Calculated properties

## GaF3(01-12) with one added GaF3 unit, ligand transfer F* + SiCl2(CH3)2 → Cl* + SiFCl(CH3)2, which hands Cl to the added Ga atom (originally bonded to 6 F), 2.01 nm² cell
rev-vdW-DF2//r2SCAN+rVV10 results
remark: r2SCAN+rVV10 missed its lab check on barriers; a bond has opened before the start, over an unknown barrier; a higher saddle may lie on the way; a more strongly bound state lies off this path; includes a rearrangement after desorption; the barrier may be largely the molecule's release from another site
effective barrier including desorption, defined as the largest rise from any state to a later state: 1.12 eV

## A-type La$_{2}$O$_{3}$, Zr$_{La}$–Al$_{La}$ center, charge +1, C1 but nearly Cs symmetry, local vibrational mode: the highest of 4 found about its light atoms
DFT (r2SCAN) results
fractional contribution to the kinetic energy of the mode from one oxygen atom located 1.80 Å from the defect aluminum: 0.38
kinetic energy distribution (KED) fraction for the Al atom in the defect: 0.30
fractional contribution to the kinetic energy of the mode from one oxygen atom located 1.77 Å from the defect aluminum: 0.11
KE(O)/KE(mode) for O at 1.81 Å from defect Al (higher ratio of 2 such atoms): 0.07
fraction of the mode's kinetic energy on an O atom 1.81 Å from the defect's Al (smaller fraction of 2 such atoms): 0.06
angle of the mode eigenvector to the crystallographic c axis at the defect's aluminum atom: 40 °

## Ge(111) with a monolayer of H (one on each outermost Ge atom), etch step (*Ge)SiH3 → *GeH + SiH2(g) (SiH2 leaving), supercell cross-section 1.25 nm²
r2SCAN+rVV10 results
remark: this method missed its lab check on desorption
reaction energy to separated products: 3.15 eV

## a single Cl adatom on bare α-quartz SiO2(0001), closed by siloxane bridges
transition-state theory on PBEsol results
remark: the same calculation in r2SCAN+rVV10 missed its lab check on barriers; the prefactor is assumed, and may be tenfold off
hopping rate per path in the easiest direction at 25 °C: 6e+10 s⁻¹
hopping rate per path in the easiest direction at 100 °C: 1.9e+11 s⁻¹

## Ti$_{2}$AlC (titanium aluminum carbide) (P6$_{3}$/mmc), Sc$_{Al}$ center
DFT (r2SCAN) results
net Bader charge of scandium: 0.84 e
atomic magnetic moment of scandium: 0.25 Bohr magnetons
trace of the relaxation volume tensor: 5.5 Å^3
shortest Sc-Ti interatomic distance: 2.93 Å
shortest Sc-Al interatomic distance: 3.07 Å

## Nb (Im$\bar{3}$m), freestanding 1.54-nm-diameter nanowire oriented along the [110] direction, 48-atom repeat unit
DFT (r2SCAN) results
remark: magnetic here, unlike the bulk, perhaps spuriously; functionals differ widely on its moments; its moments gain little, and may vanish with more k-points
largest local magnetic moment on any atom: 0.43 Bohr magnetons
minimum local magnetic moment (negative if antiparallel to the largest): -0.43 Bohr magnetons
signed sum of atomic magnetic moments in the 48-atom cell: 0.04 Bohr magnetons

## intermetallic OsAl (Pm$\bar{3}$m), vacancy-assisted indium migration, on the Os sublattice, in a pair with one Os vacancy
DFT (r2SCAN) results
Bader charge on In in the most stable configuration: -0.26 e
In magnetic moment in the lowest-energy configuration: 0 Bohr magnetons
ground-state relaxation volume: 6.8 Å^3
shortest In-Al distance in the lowest-energy state: 2.73 Å
shortest In-Os distance in the lowest-energy state: 2.93 Å

## rutile SnO$_{2}$ (P4$_{2}$/mnm), H$_{i}$–N$_{O}$ center, charge 0, Cs symmetry, atom: the defect's H, with 1 N as neighbours
DFT (r2SCAN) results
largest eigenvalue of the on-site force-constant matrix (all other atoms held fixed): 39.5 eV/Å²
on-site force constant along the intermediate principal axis (all other atoms fixed): 5.35 eV/Å²
minimum principal value of the onsite force-constant tensor Φ$_{ii}$ (all other atoms clamped): 3.16 eV/Å²
harmonic ZPE(H) − ZPE(D): 95 meV

## amorphous In-Zn oxide (In:Zn = 1:2), Zn atom (bonded to 3 O; to 4 O without the defect; 1.63 Å from the defect) at an O vacancy (charge 0; the missing O was bonded to 4 Zn; nearest metals Zn at 1.4 Å, Zn at 1.6 Å, Zn at 1.7 Å, Zn at 2.3 Å and Zn at 3.1 Å)
DFT (r2SCAN) results
remark: such values missed their lab check; a learned potential made the glass
zinc-67 quadrupolar coupling C_Q: -14.2 MHz
electric field gradient asymmetry parameter: 0.56

## β-Ga$_{2}$O$_{3}$, vacancy-mediated sulfur diffusion on the oxygen sublattice, path: the lowest for long-range travel along one line, charge 0
DFT (r2SCAN) results
remark: a rival form or path lies close; a doubtful electronic state; not checked against measurements
pressure derivative of the migration barrier, dE_m/dP: 5.7 Å^3
dE_m/dε for in-plane biaxial strain, (001) plane (ε > 0 in tension): -166 meV/%
slope of the hopping barrier versus tensile strain for uniaxial loading along [100]: 1 meV/%

## solid Fe(C10H14O2)(CO)3 (C10H14O2 has SMILES CC(=O)OC1=CCC(C)(C)C=C1), molecular crystal, space group P21/c, 4 formula units per primitive cell
r2SCAN-D4//rev-vdW-DF2 results
remark: the same calculation in rev-vdW-DF2 missed its lab check on differences between like compounds
magnitude of the static lattice energy (vibrations neglected): 98.2 kJ/mol
estimated sublimation enthalpy ΔH$_{sub}$ at 298 K (static ΔE$_{sub}$ − 2RT): 93.2 kJ/mol
D4 London dispersion contribution to the sublimation energy (no vibrations): 59.2 kJ/mol

## Ga vacancy near the GaN(0001)/HfO$_{2}$ interface, interface 1: Ga-polar GaN(0001) against HfO$_{2}$, site 3.5 Å into GaN with 4 N neighbours
HISS results
remark: one site in one model; a metastable level in HSE06; includes a wider rearrangement of the stack; a broken-symmetry spin state; the same calculation in HSE06 missed its lab check
ε(+1/0) − E$_{VBM}$, GaN: 1.77 eV

## zinc-blende InSb (F-43m), Mn on In's site, with the pure elements as reservoirs
r2SCAN+rVV10 with HSE06 band edges results
remark: an unsure finite-size correction; not checked against measurements
formation energy with the Fermi level at midgap: 0.69 eV
thermodynamically stable charge state at E$_{F}$ = E$_{VBM}$ + E$_{g}$/2: -1 e

## a free-standing (111) film of 6 cation layers cut from cubic (fluorite, Fm-3m) CeO2, 1×2 cell, bare
one-shot HSE06 on r2SCAN+rVV10 orbitals and geometries results
remark: this method missed its lab check; the k-mesh can miss a band edge
average bulk-referenced IP of the two surfaces: 7.22 eV

## reaction Al(Cp)* → Al* + (Cp)* on Al/Ru-terminated RuAl(110)
optB88-vdW//rev-vdW-DF2 results
remark: the same calculation in rev-vdW-DF2 missed its lab check; an adsorbate's ring lies on the surface, and has nearly left its metal
E$_{TS}$ − E$_{IS}$, with the adsorbed reactant as initial state: 0.29 eV

## gaseous BF(OH), name: fluoro(hydroxo)boron
binary-encounter-Bethe (BEB) theory on G0W0 levels//ωB97X-D3(BJ) results
remark: not checked against measurements
electron-impact TICS at 10 eV: 0.0376 Å²
electron-impact TICS at 12 eV: 0.175 Å²
electron-impact TICS at 15 eV: 0.392 Å²
electron-impact TICS at 20 eV: 1.11 Å²
electron-impact TICS at 30 eV: 2.56 Å²
electron-impact TICS at 50 eV: 4.03 Å²